{"compound": "orthorhombic Ge2N2Te", "space_group": "Cmc2_1, no. 36", "method": "r²SCAN", "theoretical band gap Eg [eV]": 1.07}
{"compound": "cubic Mg3O4V", "space_group": "Pm-3m, no. 221", "system": "temperature: 300", "method": "r2SCAN+U", "four-phonon contribution to the total scattering rate of heat-carrying phonons at room temperature (BTE, r2SCAN+U) [%]": 7.9, "phonon mean free path at 50% cumulative lattice thermal conductivity at room temperature (BTE, r2SCAN+U) [nm]": 87.8}
{"compound": "MgAgAs-type LuPtSb", "method": "HSE", "theoretical band gap Eg [eV]": 0.34}
{"compound": "tetragonal H4Na2Pd", "space_group": "I4/mmm, no. 139", "method": "r2SCAN+rVV10", "formation enthalpy [eV per atom]": -0.30}
{"compound": "monoclinic phosphorus oxynitride (PON)", "space_group": "Cc, no. 9", "method": "r²SCAN", "average volume per atom [A^3/atom]": 12.6}
{"compound": "orthorhombic CoNi2", "space_group": "Pnma, no. 62", "method": "r²SCAN", "total magnetic moment per atom [μB/atom]": 1.11}
{"compound": "hexagonal indium monosulfide (InS)", "space_group": "P6_3/mmc, no. 194", "system": "gap: HSE06, wavelength: 589, thickness: 500", "method": "an independent-particle absorption spectrum with spin-orbit coupling (r2SCAN, with HSE06's shift)", "theoretical SOC-included offset of the absorption edge above Eg [eV]": 0.10, "refractive index at 589 nm including spin-orbit coupling": 2.79, "SOC-included refractive-index anisotropy Δn at 589 nm": 0.218}
{"compound": "monoclinic Mg2O8Pd3", "space_group": "C2/m, no. 12", "system": "(100) face", "method": "r2SCAN+rVV10", "E_surf [J m-2]": 0.84}